First-principles data

[transition-state theory on rev-vdW-DF2//r²SCAN+rVV10] model SiOCH: methylated a-SiO2, 2.8 Si-CH3 nm⁻², 1.4 OH nm⁻², reaction O-H* + Ta(NMe2)5 → O-Ta(NMe2)4* + HNMe2 (Ta(NMe2)5 = pentakis(dimethylamido)tantalum) at a full inhibitor layer of acetic acid (bound by AcOH + OH* → C2H3O2* + H2O; 0.7 per nm²), 1.45 nm² slab cell, gas phase at 10 Pa (remark: not checked against measurements; one patch of a glass that a learned potential made; the slab may have a lower form; with estimated vibrations): log10 of the net rate per site in s⁻¹ at 150 °C, for this reaction in the absence of competing ones = -5.9, log10 of the net rate per site in s⁻¹ at 250 °C, for this reaction in the absence of competing ones = -5.1, log10 of the net rate per site in s⁻¹ at 350 °C, for this reaction in the absence of competing ones = -4.6
[transition-state theory on optB88-vdW//r²SCAN+rVV10] a-Si3N4 with 4.3 NH2/nm² and 4.3 NH/nm², reaction N-H* + LaCp3 → N-La(C5H5)2* + CpH (LaCp3 = tris(cyclopentadienyl)lanthanum), 1.16 nm² slab cell, gas phase at 10 Pa (remark: r2SCAN+rVV10 missed its lab check on sticking probabilities; crowded by its periodic images; its edge-sharing tetrahedra may be unusually reactive; one patch of a glass that a learned potential made; the slab has a lower form): log10 of the net rate per site in s⁻¹ at 150 °C, for this reaction in the absence of competing ones = 3.4, log10 of the net rate per site in s⁻¹ at 250 °C, for this reaction in the absence of competing ones = 4.1, log10 of the net rate per site in s⁻¹ at 350 °C, for this reaction in the absence of competing ones = 4.0, log10 of the net rate per site in s⁻¹ at 450 °C, for this reaction in the absence of competing ones = 3.8
[transition-state theory on optB88-vdW//r²SCAN+rVV10] bare TiN(100), reaction AlHMe2 → AlMe2* + H* (AlHMe2 = hydridodimethylaluminium), 1.16 nm² cell, gas at 10 Pa (remark: r2SCAN+rVV10 missed its lab check on sticking probabilities; a structure isn't fully relaxed; the product can fall back, so it assumes a further step that takes 1 s; with estimated vibrations): log10 of the net rate per site in s⁻¹ at 150 °C, for this reaction in the absence of competing ones = -17.0, log10 of the net rate per site in s⁻¹ at 250 °C, for this reaction in the absence of competing ones = -13.9, log10 of the net rate per site in s⁻¹ at 350 °C, for this reaction in the absence of competing ones = -11.8, log10 of the net rate per site in s⁻¹ at 450 °C, for this reaction in the absence of competing ones = -10.3
[transition-state theory on r²SCAN+rVV10] bare W(110) surface, reaction MoOCl4 → MoOCl3* + Cl* at a full inhibitor layer of acetic acid (bound by AcOH → C2H3O2* + ½ H2; 7.4 per nm²), less one molecule per cell,, 1.48 nm² slab cell, gas phase at 10 Pa (remark: not checked against measurements; a product has no bond to the surface, and might desorb; each molecule is taken to wait as the bound ion; the adsorbed precursor is ionized, so this holds only at about one per cell; the inhibitors move aside, over an unknown barrier; the product can fall back, so it assumes a further step that takes 1 s; the top may be a constrained point on the way into the layer; with estimated vibrations): log10 of the net rate per site in s⁻¹ at 250 °C, for this reaction in the absence of competing ones = -7.0, log10 of the net rate per site in s⁻¹ at 400 °C, for this reaction in the absence of competing ones = -5.7, log10 of the net rate per site in s⁻¹ at 550 °C, for this reaction in the absence of competing ones = -4.9
[transition-state theory on optB88-vdW//r²SCAN+rVV10] bare Ru(0001) surface, reaction IiPr → C9H15N2* + H* (by C-H scission; IiPr = 1,3-diisopropylimidazol-2-ylidene), 1.01 nm² slab cell, gas phase at 10 Pa (remark: r2SCAN+rVV10 missed its lab check on sticking probabilities; assumes that the H is carried off; crowded by its periodic images): log10 of the net rate per site in s⁻¹ at 150 °C, for this reaction in the absence of competing ones = 4.3, log10 of the net rate per site in s⁻¹ at 250 °C, for this reaction in the absence of competing ones = 4.3, log10 of the net rate per site in s⁻¹ at 350 °C, for this reaction in the absence of competing ones = 4.2, log10 of the net rate per site in s⁻¹ at 450 °C, for this reaction in the absence of competing ones = 4.2
[transition-state theory on ωB97M-V//r²SCAN+rVV10] a-HfO2 slab with 6.7 surface OH per nm², reaction O-H* + HfCp(NMe2)3 → O-Hf(C5H5)(NMe2)2* + HNMe2 (HfCp(NMe2)3 = (cyclopentadienyl)tris(dimethylamido)hafnium) at a full inhibitor layer of HCOOH (bound by HCOOH + OH* → CHO2* + H2O; 6.7 per nm²), less one molecule per cell,, 1.19 nm² slab cell, gas phase at 10 Pa (remark: not checked against measurements; a lower path may exist; a surface atom is drawn up, over an unknown barrier; from a constrained structure, not a true saddle; one patch of a glass that a learned potential made; other bonds change too; the top may be a constrained point on the way into the layer; with estimated vibrations): log10 of the net rate per site in s⁻¹ at 150 °C, for this reaction in the absence of competing ones = -19.0, log10 of the net rate per site in s⁻¹ at 250 °C, for this reaction in the absence of competing ones = -16.7, log10 of the net rate per site in s⁻¹ at 350 °C, for this reaction in the absence of competing ones = -15.2
[transition-state theory on HSE06-D3(BJ)//r²SCAN+rVV10] a-Al2O3 slab with 7.2 surface OH per nm², reaction Mo(MeCp)(CO)2(NO) → Mo(MeCp)(CO)(NO)* + CO (Mo(MeCp)(CO)2(NO) = dicarbonyl(methylcyclopentadienyl)(nitrosyl)molybdenum) at a full inhibitor layer of bis(dimethylamino)dimethylsilane (bound by SiMe2(NMe2)2 + H* → SiC4H12N* + C2H7N; 1.8 per nm²), less one molecule per cell,, 1.11 nm² slab cell, gas phase at 10 Pa (remark: not checked against measurements; an unconfirmed saddle; one patch of a glass that a learned potential made; the slab has a lower form; with estimated vibrations): log10 of the net rate per site in s⁻¹ at 150 °C, for this reaction in the absence of competing ones = -6.4, log10 of the net rate per site in s⁻¹ at 250 °C, for this reaction in the absence of competing ones = -5.6, log10 of the net rate per site in s⁻¹ at 350 °C, for this reaction in the absence of competing ones = -5.1